DFT results

Within r²SCAN+rVV10, orthorhombic antipolar Hf0.5Zr0.5O2 (space group No. 61, Pbca) containing zinc on 3.12% of its cation sites and charge-balancing oxygen vacancies on 1.56% of its O sites (in-plane lattice fixed to the polar phase's (001) plane at 0% biaxial strain, most stable orientation of this phase, one Zr16Hf15ZnO63 special quasirandom structure) is found to have a unit-cell volume per cation site of 33.45 Å3 and an average in-plane stress (positive = tensile, negative = compressive) of 1.7 GPa. Within ωB97X-D3(BJ), the gas-phase reaction Hf(CH3CH(CH3)O)4 + SiH3NHSiH3 → Hf(CH3CH(CH3)O)3(N(SiH3)2) + CH3CH(CH3)OH (second reactant: a molecular model of an imide bridge; surface modeled: silicon nitride) is found to have a Δ‡S at 298 K and 1 bar (singlet PES, referenced to separated reactants) of -236.2 J/(mol K) and a ZPE contribution to ΔH‡ relative to the separated reactants on the singlet surface of -0.8 kJ/mol. One N2 molecule in amorphous Si44O66 (SiOₓ, x = 1.5) (deepest energy well in a single cell, centered 3.29 Å from the closest atom of the undisturbed matrix, with a closest contact of 3.18 Å between N and O) was studied in r²SCAN on r²SCAN+rVV10 geometries (remark: not checked against measurements; the glass is a bond-switching model), where its dissolution energy (referenced to the free gas, negative if favorable) equals -0.10 eV. An O atom (bonded to 1 In and 3 Zn; 2.65 Å from the defect) at an O vacancy holding one H (charge -1; as H on metal; the missing O was bonded to 2 In and 2 Zn; nearest metals Zn at 1.7 Å, In at 1.8 Å, Zn at 2.0 Å, In at 2.4 Å and In at 3.5 Å) in a-In–Ga–Zn–O with cation ratio In:Ga:Zn = 2:1:3 was studied in DFT-r2SCAN (remark: such values missed their lab check; a learned potential made the glass; it may ionize in a larger cell; metals trap two of the electrons, and in HSE06 such forms are almost never as stable as charge +1), where its ¹⁷O NMR quadrupolar coupling parameter C_Q equals -2.84 MHz and its asymmetry parameter of the nuclear quadrupole interaction equals 0.50.